Computed values

thermal ALD Ir on Ir(111), pulse sequence IrH(PF3)4 → HI → H2, doses: 10 Pa for 2 s then 100 Pa for 10 s then 100 Pa for 10 s, with 5 s purges | a mean-field microkinetic model on r2SCAN+rVV10//rev-vdW-DF2 (worse than guessing on published processes) (remark: this model missed its lab check; unlimited, CVD-like growth from an endless supply of gas) | net Ir deposition per ALD cycle at 300 °C 0.40 atoms/nm²